Computed values

tetragonal Sc-Ni-Cu compound Sc2Ni9Cu (space group No. 123) / r²SCAN / ρλ along the worst axis: 24.4 ×10⁻¹⁶ Ω m² / spin polarisation of the current: 20 %
Ni4AuGa3 (space group P4/mmm) / r²SCAN / ρλ along the worst axis: 10.4 ×10⁻¹⁶ Ω m²
tetragonal HfTi2Si2 (hafnium titanium silicide) (space group No. 127) / r²SCAN / ρλ along the worst axis: 18.4 ×10⁻¹⁶ Ω m²
tetragonal MgPt7As2 (magnesium platinum arsenide) (space group No. 139) / r²SCAN / ρλ along the worst axis: 14.2 ×10⁻¹⁶ Ω m²
Nb4FeC2 (space group Cmcm) / r²SCAN / ρλ along the worst axis: 25.1 ×10⁻¹⁶ Ω m² / spin polarisation of the current: 9 %
monoclinic Na3PdO4 (sodium palladium oxide) (space group No. 13) / r²SCAN / ρλ along the worst axis: 61.6 ×10⁻¹⁶ Ω m² / spin polarisation of the current: -100 %
hexagonal Nb-Pt-Cu compound NbPtCu (space group No. 187) / r²SCAN / ρλ along the worst axis: 9.10 ×10⁻¹⁶ Ω m²
monoclinic La-Ru-In compound La4RuIn2 (space group No. 11) / r²SCAN / ρλ along the worst axis: 55.0 ×10⁻¹⁶ Ω m²